According to r²SCAN + SOC, monoclinic TiSe2O5 (space group C2/c) has a spin-orbit-induced spin splitting in the valence band of 0.00 meV, a linear-in-k valence-band spin-splitting parameter of 0.00 eV Å, a conduction-band spin splitting of 0.00 meV and a conduction band spin splitting parameter αc of 0.00 eV Å.
At the r²SCAN + SOC level, tetragonal Ag2BeSnS4 (space group I-4) shows a spin-orbit-induced spin splitting in the valence band of 7 meV, a linear-in-k valence-band spin-splitting parameter of 0.10 eV Å and a conduction-band spin splitting of 0.00 meV.
According to r²SCAN + SOC, CdBeO2 (space group I-42d) has a spin-orbit-induced spin splitting in the valence band of 1 meV and a conduction-band spin splitting of 0.00 meV.
At the r²SCAN + SOC level, triclinic C24H23BrO3 (space group P1) shows a spin-orbit-induced spin splitting in the valence band of 0.00 meV and a conduction-band spin splitting of 0.00 meV.
At the r²SCAN + SOC level, K2P2O5F2 (space group C2/c) shows a spin-orbit-induced spin splitting in the valence band of 0.00 meV, a linear-in-k valence-band spin-splitting parameter of 0.00 eV Å, a conduction-band spin splitting of 0.00 meV and a conduction band spin splitting parameter αc of 0.00 eV Å.
According to r²SCAN + SOC, orthorhombic FrTl3Br4 (space group Cmmm) has a spin-orbit-induced spin splitting in the valence band of 0.00 meV, a linear-in-k valence-band spin-splitting parameter of 0.00 eV Å, a conduction-band spin splitting of 0.00 meV and a conduction band spin splitting parameter αc of 0.00 eV Å.
At the r²SCAN + SOC level, monoclinic NaCaAlSi2O7 (space group P2_1) shows a spin-orbit-induced spin splitting in the valence band of 0.00 meV and a conduction-band spin splitting of 0.00 meV.
At the r²SCAN + SOC level, SrGaS3 (space group P-1) shows a spin-orbit-induced spin splitting in the valence band of 0.00 meV, a linear-in-k valence-band spin-splitting parameter of 0.00 eV Å, a conduction-band spin splitting of 0.00 meV and a conduction band spin splitting parameter αc of 0.00 eV Å.
At the r²SCAN + SOC level, C26H24N2O10S2Zn (space group P-1) shows a spin-orbit-induced spin splitting in the valence band of 0.00 meV, a linear-in-k valence-band spin-splitting parameter of 0.00 eV Å, a conduction-band spin splitting of 0.00 meV and a conduction band spin splitting parameter αc of 0.00 eV Å.
According to r²SCAN + SOC, triclinic C16H12O5S (space group P-1) has a spin-orbit-induced spin splitting in the valence band of 0.00 meV, a linear-in-k valence-band spin-splitting parameter of 0.00 eV Å, a conduction-band spin splitting of 0.00 meV and a conduction band spin splitting parameter αc of 0.00 eV Å.
At the r²SCAN + SOC level, orthorhombic CsCaInS3 (space group Cmcm) shows a spin-orbit-induced spin splitting in the valence band of 0.00 meV, a linear-in-k valence-band spin-splitting parameter of 0.00 eV Å, a conduction-band spin splitting of 0.00 meV and a conduction band spin splitting parameter αc of 0.00 eV Å.
At the r²SCAN + SOC level, monoclinic RbNaInCl3 (space group P2_1/m) shows a spin-orbit-induced spin splitting in the valence band of 0.00 meV, a linear-in-k valence-band spin-splitting parameter of 0.00 eV Å, a conduction-band spin splitting of 0.00 meV and a conduction band spin splitting parameter αc of 0.00 eV Å.
According to r²SCAN + SOC, monoclinic AuIrS2 (space group C2/c) has a spin-orbit-induced spin splitting in the valence band of 0.00 meV, a linear-in-k valence-band spin-splitting parameter of 0.00 eV Å, a conduction-band spin splitting of 0.00 meV and a conduction band spin splitting parameter αc of 0.00 eV Å.
At the r²SCAN + SOC level, tetragonal RbPdVS4 (space group I4/mcm) shows a spin-orbit-induced spin splitting in the valence band of 0.00 meV, a linear-in-k valence-band spin-splitting parameter of 0.00 eV Å, a conduction-band spin splitting of 0.00 meV and a conduction band spin splitting parameter αc of 0.00 eV Å.
According to r²SCAN + SOC, trigonal Cs3TlCu2Br8 (space group P-3m1) has a spin-orbit-induced spin splitting in the valence band of 0.00 meV, a linear-in-k valence-band spin-splitting parameter of 0.00 eV Å, a conduction-band spin splitting of 0.00 meV and a conduction band spin splitting parameter αc of 0.00 eV Å.
According to r²SCAN + SOC, tetragonal Rb4Mg3H10 (space group I4/mmm) has a spin-orbit-induced spin splitting in the valence band of 0.00 meV, a linear-in-k valence-band spin-splitting parameter of 0.00 eV Å, a conduction-band spin splitting of 0.00 meV and a conduction band spin splitting parameter αc of 0.00 eV Å.
At the r²SCAN + SOC level, Th2PON (space group P3m1) shows a spin-orbit-induced spin splitting in the valence band of 0.00 meV and a conduction-band spin splitting of 0.00 meV.
According to r²SCAN + SOC, triclinic Al2P4S13 (space group P-1) has a spin-orbit-induced spin splitting in the valence band of 0.00 meV, a linear-in-k valence-band spin-splitting parameter of 0.00 eV Å, a conduction-band spin splitting of 0.00 meV and a conduction band spin splitting parameter αc of 0.00 eV Å.
At the r²SCAN + SOC level, monoclinic CaBiBS4 (space group C2/m) shows a spin-orbit-induced spin splitting in the valence band of 0.00 meV, a linear-in-k valence-band spin-splitting parameter of 0.00 eV Å, a conduction-band spin splitting of 0.00 meV and a conduction band spin splitting parameter αc of 0.00 eV Å.
According to r²SCAN + SOC, monoclinic La6IrCl11 (space group C2/m) has a spin-orbit-induced spin splitting in the valence band of 0.00 meV, a linear-in-k valence-band spin-splitting parameter of 0.00 eV Å, a conduction-band spin splitting of 0.00 meV and a conduction band spin splitting parameter αc of 0.00 eV Å.
At the r²SCAN + SOC level, alpha-Na2PtO3 (space group C2/c) shows a spin-orbit-induced spin splitting in the valence band of 0.00 meV, a linear-in-k valence-band spin-splitting parameter of 0.00 eV Å, a conduction-band spin splitting of 0.00 meV and a conduction band spin splitting parameter αc of 0.00 eV Å.
According to r²SCAN + SOC, monoclinic Sr3Ac2UP6 (space group C2/m) has a spin-orbit-induced spin splitting in the valence band of 0.00 meV, a linear-in-k valence-band spin-splitting parameter of 0.00 eV Å, a conduction-band spin splitting of 0.00 meV and a conduction band spin splitting parameter αc of 0.00 eV Å.
At the r²SCAN + SOC level, monoclinic CeMgTcN3 (space group P2_1/m) shows a spin-orbit-induced spin splitting in the valence band of 0.00 meV, a linear-in-k valence-band spin-splitting parameter of 0.00 eV Å, a conduction-band spin splitting of 0.00 meV and a conduction band spin splitting parameter αc of 0.00 eV Å.
According to r²SCAN + SOC, triclinic C13H9N3O6S4 (space group P-1) has a spin-orbit-induced spin splitting in the valence band of 0.00 meV, a linear-in-k valence-band spin-splitting parameter of 0.00 eV Å, a conduction-band spin splitting of 0.00 meV and a conduction band spin splitting parameter αc of 0.00 eV Å.